First-principles data

According to r²SCAN+SOC, a neutral Pt interstitial in Ba2CaPt7B2 (space group C2/m) (36-atom cell, from the pure elements) (remark: doubtful: it includes the strain energy of another functional's geometry) has a formation energy of 3.85 eV.
At the DFT-r2SCAN level, RuNi5 (001) (space group Pmmn) (10.0 Å film) shows a net magnetic moment of 1.01 μB per atom.
At the DFT-r2SCAN level, InGaPSb (010) (space group Cm) (4.2 Å film) shows a surface energy of 0.43 J/m².
At the DFT-PBEsol level, CaLaCo4P4 (101) (space group P4/mmm) (10.6 Å film) shows a calculated band gap of 0.00 eV.
At the r²SCAN+SOC level, niobium substituting for tantalum (Nb_Ta) (site 3 of 5) in Ta5Ti3C8 (space group R3m) (20% Nb) shows a density of states within about 0.4 eV of the Fermi level of 0.283 states/eV per atom.
According to TM, Pd3Se (space group Cmcm) (remark: doubtful: it includes the strain energy of another functional's geometry) has a formation energy of -0.16 eV per atom.
According to rVV10, a nanosheet of ordered MoS0.6Se1.4 (space group Cm) (1 layer) has a calculated band gap of 1.45 eV.
According to DFT-PBEsol, PuOI (space group P4/nmm) has a largest spin moment on one atom of 4.270 μB.
At the vdW-DF3-opt2 level, Ir2Sn (space group Pnma) shows a calculated band gap of 0.00 eV.
At the DFT-PBEsol level, Ta8Nb3 (space group C2/m) (remark: without LO-TO splitting) shows a highest zone-center phonon frequency of 186 cm⁻¹.
According to PET-OMAD-S+D3(BJ) (machine-learned potential), the (001) surface of BaCuAs (space group P213) (9.9 Å film) has a surface energy of 1.01 J/m².
According to r²SCAN+rVV10, Ti3Fe (space group Cmcm) has a density of states within about 0.4 eV of the Fermi level of 1.208 states/eV per atom.
According to SevenNet-0 (machine-learned potential), Ni6Cu5Al (space group Immm) has a lowest optical phonon at the zone centre (negative if imaginary) of 96.88 cm⁻¹.
According to DFT-PBEsol, Au6Ag2Ge (space group Cmmm) (remark: without LO-TO splitting) has a highest zone-center phonon frequency of 168 cm⁻¹.
At the DFT-HSE06 level, a neutral S vacancy in Hg2SiS4 (space group I-4) (35-atom cell) shows a calculated widest gap near the Fermi level of 2.480 eV and a calculated gap between filled and empty levels of 2.480 eV.
According to r²SCAN+rVV10, Cu2SnGeO6 (space group Pmm2) (remark: doubtful: it includes the strain energy of another functional's geometry) has an energy of mixing from CuGeO3 and CuSnO3 in the Pmma structure of 89.66 meV/atom.